Computed values

r²SCAN gives Ti2MoCo (space group P4/mmm) a field gradient Vzz (Ti) of 1.32 ×10²¹ V/m², a field gradient's asymmetry (Ti) of 0.00, a quadrupole coupling size (Ti) of 7.86 MHz, a highest NQR line (Ti) of 1.68 MHz, a field gradient Vzz (Mo) of 3.83 ×10²¹ V/m² and a field gradient's asymmetry (Mo) of 0.00.